Crystal  Space group  Case  Method  Remark  Distance between In and its nearest neighbor O in the +2 charge state [Å]  off-center displacement of In (charge state +2) [Å]  Distance between In and its nearest neighbor O in the 0 charge state [Å]  off-center displacement of In (charge state 0) [Å]  Distance between In and its nearest neighbor O in the -2 charge state [Å]  off-center displacement of In (charge state -2) [Å]
Dy2O3  Ia-3, #206  In-for-Dy substitution, Wyckoff 8a site, 6-fold coordinated by O, mean neighbour distance 2.28 Å  HSE06  this charge state isn't settled  2.08  0.36  2.21  0.00  2.55  0.46